First-principles data

rhombohedral RbMn3CrO8 (space group R3m) was studied in r2SCAN+rVV10, where its formation energy equals -2.2 eV per atom. BiCl3 (space group P63) was studied in r2SCAN+rVV10, where its formation energy equals -1.2 eV per atom. Measurements on BiCl3 (phase not stated) find a formation enthalpy of -379.1 kJ/mol (298 K). monoclinic ScCrF5 (space group C2/c) was studied in r2SCAN+U, where its formation energy equals -3.6 eV per atom. CsNbN2 (space group I-42d) was studied in GGA-PBE, where its formation energy equals -0.8 eV per atom. triclinic Pd6As2Se11 (space group P1) was studied in r2SCAN meta-GGA, where its formation energy equals -0.3 eV per atom. Within r2SCAN meta-GGA, ScTi3S6 (space group C2/m) is found to have a formation energy of -1.8 eV per atom. Within r2SCAN+rVV10, orthorhombic RbGaMoI7 (space group Cmc21) is found to have a formation energy of -0.7 eV per atom. monoclinic K2FeH5 (space group C2/m) was studied in r2SCAN meta-GGA, where its formation energy equals -0.1 eV per atom.